Q: What does GGA-PBEsol give for Sn substituting for Zn (site 2 of 2) in Ti12AgZn3 (P4/mmm) (1 in 6)?
A: The N(E) within ~0.4 eV of EF is 1.264 states/eV per atom.

Q: What does DFT-LDA give for Hf3TiSe5Te3 (P3m1)?
A: The N(E) within ~0.4 eV of EF is 0.297 states/eV per atom.